Relaxed structures from a DFT study of Zn substituting for Ni at the Σ3 (111)[1-10] symmetric tilt grain boundary in CsCl-type NiAl

They can include metastable forms and reference structures, such as a clean host or a free molecule. Learned potentials proposed many of the starting structures, and made any amorphous part.

A bicrystal and its third vector (Al64Ni63Zn), relaxed in r2SCAN:
128
Lattice="8.0999 0 -0.0001 4.05 7.0148 -0.0001 -0.0003 -0.0002 27.1726" pbc="T T T"
Al 1.019 0.589 0
Al 5.069 0.589 0
Al 3.044 4.096 0
Al 7.094 4.096 0
Ni 5.069 2.927 1.181
Ni 9.119 2.926 1.18
Ni 7.093 6.435 1.18
Ni 11.145 6.435 1.18
Al 3.045 1.758 1.758
Al 7.093 1.758 1.758
Al 5.069 5.264 1.758
Al 9.119 5.265 1.754
Ni 1.019 0.589 2.576
Ni 5.069 0.588 2.578
Ni 3.044 4.096 2.578
Ni 7.094 4.096 2.578
Al 5.069 2.927 3.527
Al 9.119 2.928 3.524
Al 7.095 6.434 3.524
Al 11.144 6.434 3.524
Ni 3.044 1.758 4.287
Ni 7.095 1.758 4.287
Ni 5.07 5.266 4.287
Ni 9.12 5.266 4.282
Al 1.02 0.589 5.104
Al 5.07 0.591 5.111
Al 3.046 4.096 5.111
Al 7.093 4.096 5.111
Ni 5.07 2.928 5.988
Ni 9.12 2.925 5.979
Ni 7.092 6.437 5.979
Ni 11.148 6.437 5.979
Al 3.048 1.76 6.78
Al 7.092 1.76 6.78
Al 5.07 5.263 6.78
Al 9.12 5.266 6.756
Ni 1.02 0.589 7.562
Ni 5.07 0.579 7.589
Ni 3.036 4.102 7.589
Ni 7.104 4.102 7.589
Al 5.07 2.928 8.448
Al 9.12 2.922 8.46
Al 7.09 6.438 8.46
Al 11.149 6.438 8.46
Ni 9.12 5.266 9.201
Ni 3.044 1.758 9.27
Ni 7.095 1.758 9.27
Ni 5.07 5.266 9.27
Al 1.02 0.589 9.996
Al 5.07 0.568 10.045
Al 3.026 4.108 10.045
Al 7.114 4.108 10.045
Ni 5.071 2.928 10.944
Ni 9.121 2.883 11.052
Ni 7.057 6.458 11.052
Ni 11.184 6.458 11.052
Al 9.12 5.266 11.738
Al 3.123 1.804 11.762
Al 7.019 1.804 11.762
Al 5.071 5.177 11.761
Ni 5.071 0.581 12.407
Ni 3.038 4.102 12.407
Ni 7.104 4.102 12.407
Zn 1.021 0.59 12.494
Al 5.071 2.928 13.594
Al 9.121 3.043 13.631
Al 7.195 6.379 13.631
Al 11.046 6.378 13.631
Ni 1.021 0.59 14.796
Ni 5.071 0.589 14.792
Ni 3.045 4.098 14.792
Ni 7.097 4.098 14.792
Al 3.046 1.759 15.356
Al 7.096 1.759 15.356
Al 5.071 5.267 15.356
Al 9.121 5.267 15.435
Ni 5.071 2.928 16.18
Ni 9.121 2.914 16.191
Ni 7.083 6.443 16.19
Ni 11.158 6.443 16.19
Al 1.02 0.59 17.146
Al 5.07 0.588 17.137
Al 3.043 4.098 17.137
Al 7.097 4.098 17.137
Ni 3.046 1.759 17.893
Ni 7.093 1.759 17.893
Ni 5.07 5.265 17.893
Ni 9.119 5.266 17.934
Al 5.07 2.928 18.719
Al 9.12 2.925 18.726
Al 7.092 6.437 18.726
Al 11.147 6.437 18.725
Ni 1.019 0.589 19.597
Ni 5.069 0.59 19.589
Ni 3.045 4.096 19.588
Ni 7.093 4.096 19.588
Al 3.045 1.759 20.391
Al 7.094 1.759 20.391
Al 5.07 5.266 20.391
Al 9.119 5.266 20.403
Ni 5.07 2.928 21.19
Ni 9.12 2.925 21.199
Ni 7.093 6.436 21.199
Ni 11.147 6.436 21.198
Al 1.019 0.589 22.064
Al 5.069 0.59 22.061
Al 3.045 4.096 22.061
Al 7.094 4.097 22.061
Ni 3.045 1.759 22.884
Ni 7.094 1.759 22.884
Ni 5.069 5.265 22.884
Ni 9.119 5.266 22.887
Al 5.069 2.927 23.647
Al 9.119 2.927 23.649
Al 7.094 6.435 23.649
Al 11.144 6.435 23.649
Ni 1.019 0.588 24.596
Ni 5.069 0.589 24.593
Ni 3.044 4.096 24.593
Ni 7.093 4.096 24.593
Al 3.043 1.758 25.416
Al 7.094 1.758 25.416
Al 5.068 5.265 25.416
Al 9.119 5.265 25.418
Ni 5.068 2.927 25.99
Ni 9.119 2.927 25.991
Ni 7.093 6.434 25.991
Ni 11.143 6.434 25.991

A bicrystal and its third vector (Al32Ni31Zn), relaxed in r2SCAN:
64
Lattice="4.05 0 0 0 7.0148 -0.0041 0 -0.0159 27.2398" pbc="T T T"
Al 1.016 0.589 -0.002
Al 3.041 4.096 -0.002
Ni 1.016 2.925 1.177
Ni 3.041 6.435 1.176
Al 3.041 1.758 1.757
Al 1.016 5.263 1.751
Ni 1.016 0.588 2.574
Ni 3.041 4.097 2.574
Al 1.016 2.927 3.525
Al 3.041 6.434 3.521
Ni 3.041 1.754 4.28
Ni 1.016 5.266 4.273
Al 1.016 0.59 5.104
Al 3.041 4.092 5.106
Ni 1.016 2.923 5.989
Ni 3.041 6.434 5.979
Al 1.016 5.26 6.748
Al 3.041 1.758 6.772
Ni 1.016 0.574 7.575
Ni 3.041 4.106 7.589
Al 1.016 2.919 8.456
Al 3.041 6.438 8.469
Ni 1.016 5.261 9.191
Ni 3.041 1.756 9.254
Al 1.016 0.564 10.016
Al 3.041 4.124 10.047
Ni 1.016 2.897 11.001
Ni 3.041 6.484 11.161
Al 3.041 1.85 11.7
Al 1.016 5.183 11.697
Ni 3.041 4.103 12.437
Zn 1.016 0.572 12.539
Al 1.016 3.031 13.664
Al 3.041 6.289 13.733
Ni 1.016 0.547 14.852
Ni 3.041 4.055 14.853
Al 3.041 1.723 15.411
Al 1.016 5.23 15.49
Ni 1.016 2.877 16.241
Ni 3.041 6.416 16.258
Al 1.016 0.553 17.21
Al 3.041 4.064 17.202
Ni 3.041 1.725 17.951
Ni 1.016 5.231 17.995
Al 1.016 2.89 18.785
Al 3.041 6.404 18.795
Ni 1.016 0.556 19.661
Ni 3.041 4.061 19.653
Al 3.041 1.725 20.454
Al 1.016 5.232 20.467
Ni 1.016 2.892 21.257
Ni 3.041 6.405 21.267
Al 1.016 0.557 22.129
Al 3.041 4.063 22.126
Ni 3.041 1.725 22.949
Ni 1.016 5.232 22.952
Al 1.016 2.895 23.711
Al 3.041 6.403 23.715
Ni 1.016 0.558 24.662
Ni 3.041 4.064 24.657
Al 3.041 1.726 25.481
Al 1.016 5.233 25.483
Ni 1.016 2.895 26.055
Ni 3.041 6.402 26.055

A bicrystal and its third vector (Al16Ni15Zn), relaxed in r2SCAN:
32
Lattice="4.05 0 0 2.025 3.5074 0 0 0.0004 27.4096" pbc="T T T"
Ni 5.069 2.928 1.172
Al 3.044 1.759 1.737
Ni 1.019 0.59 2.568
Al 5.069 2.928 3.519
Ni 3.044 1.759 4.247
Al 1.018 0.59 5.1
Ni 5.068 2.929 5.985
Al 3.042 1.76 6.722
Ni 1.017 0.591 7.594
Al 5.066 2.929 8.47
Ni 3.041 1.76 9.143
Al 1.016 0.591 10.04
Ni 5.065 2.93 11.3
Al 3.04 1.761 11.568
Zn 1.015 0.591 12.629
Al 5.066 2.929 13.919
Ni 1.017 0.59 14.987
Al 3.042 1.759 15.629
Ni 5.067 2.928 16.414
Al 1.017 0.59 17.362
Ni 3.041 1.759 18.143
Al 5.066 2.928 18.952
Ni 1.016 0.589 19.821
Al 3.041 1.759 20.627
Ni 5.066 2.927 21.422
Al 1.016 0.59 22.293
Ni 3.041 1.759 23.112
Al 5.066 2.928 23.876
Ni 1.017 0.59 24.827
Al 3.042 1.759 25.641
Ni 5.067 2.929 26.219
Al 1.018 0.59 27.4
